Task: estimate the PBEsol ΔSCF on r2SCAN+rVV10 geometries result for a C atom (bonded to 2 H and 2 C; C-C 1.51 to 1.52 Å) of intact adsorbed (benzene)(1,3-cyclohexadiene)ruthenium on dried amorphous SiO2, with strained, exposed Si and 1.4 free OH per nm² (coverage 0.69 per nm²) (remark: its lab check passed, but had no case like this; one small patch, and a learned potential made the glass; the surface is metastable, as it has a lower form).
Answer: core-level C 1s binding energy (from the vacuum level of the adsorbate-free surface, calibrated to one measured line) 291.36 eV

Task: estimate the HSE06 ΔSCF on r2SCAN+rVV10 geometries result for a C atom (in C4H9O; bonded to 3 H and C; one of 3 alike) of the adsorbed product of the step OH* + tBuOH → OtBu* + H2O on hydroxylated (001) surface of anatase TiO2 with 4.7 terminal OH groups per nm² (coverage 0.78 × 10¹⁴ cm⁻²) (remark: the real surface's full reconstruction is left out; the product may have lower forms).
Answer: core-level C 1s binding energy (from the vacuum level of the adsorbate-free surface, calibrated to one measured line) 289.87 eV